Computed values

crystal, space group, system, method, remark, result
enargite-type Cu₃PS₄, -, -, DFT-r2SCAN, signs depend on the cell's orientation, ions' part of the Pockels coefficient (r33) 0.67 pm/V; ions' part of the Pockels coefficient (r23) -0.71 pm/V; ions' part of the Pockels coefficient (r42) -0.22 pm/V; ions' part of the Pockels coefficient (r51) -0.41 pm/V; ions' part of the Pockels coefficient (r13) -0.40 pm/V
lanthanum gallium zirconium oxide La₃Ga₅ZrO₁₄, P321, -, DFT-r2SCAN, -, rms displacement along one axis at 298 K (La) 0.081 Å; rms displacement along one axis at 298 K (Ga) 0.077 Å; rms displacement along one axis at 298 K (Zr) 0.072 Å; rms displacement along one axis at 298 K (O) 0.100 Å
barium yttrium iridium oxide Ba₃YIrO₆, R3̄c, temperature: 300 K, DFT-r2SCAN, -, median free path (heat carriers) 30 nm; median speed (heat carriers) 2.5 km/s; median lifetime (heat carriers) 12 ps
sternbergite (Fe₂AgS₃), Cmce, -, DFT-r2SCAN, without LO-TO splitting, highest zone-center phonon frequency 376 cm⁻¹
MoWTe₃Se, P3m1, -, r²SCAN+rVV10, -, rms displacement along one axis at 0 K (W) 0.029 Å; rms displacement along one axis at 0 K (Mo) 0.033 Å; rms displacement along one axis at 0 K (Te) 0.034 Å; rms displacement along one axis at 0 K (Se) 0.037 Å
calcium gallium sulfide CaGa₂S₄, Cccm, temperature: 300 K, DFT-r2SCAN, -, cubic forces at classical thermal displacements percent of harmonic 17; four phonon percent of heat carrying phonons scattering 9; tunnelling percent of conductivity 6
silver copper fluoride AgCuF₄, P2₁/c, temperature: 300 K, DFT-r2SCAN, -, lattice thermal conductivity 2.4 W/(m K); isotopically pure lattice thermal conductivity 2.4 W/(m K); lattice thermal conductivity in 100 nm grains 2.1 W/(m K); lattice thermal diffusivity 0.85 mm²/s; isochoric heat capacity 2.79 MJ/(m³ K); heat capacity weighted anharmonic linewidth percent of frequency 4.8
gallium chromium molybdenum oxide GaCrMoO₆, P4₂nm, -, r²SCAN+U, -, "rms displacement at 298 K (O, c) 0.065 Å; rms displacement at 298 K (O, perpendicular to c) 0.072 Å"